antifluorite K2O | r²SCAN+rVV10 | formation energy -1.22 eV per atom; vs lab value: formation enthalpy = -363 kJ/mol (cubic)